Calculated properties

HfCuSiAs (P4/nmm); r²SCAN; volume 15.9 Å³/atom
Co4Be3Ge (P4/mmm); r2SCAN+rVV10; magnetic moment 0.00 μB/atom